First-principles data

We ran DFT (r2SCAN) on Ag3Ga6Al in P-3m1 and found that its permittivity at 633 nm (ε1) is -30 and its permittivity at 633 nm (ε2) is 29.

When Sc8Ni2Rh in C2/m is calculated with DFT (r2SCAN), the mean Bader charge (Sc) is 1.23 e, the mean Bader charge (Ni) is -3.11 e and the mean Bader charge (Rh) is -3.66 e.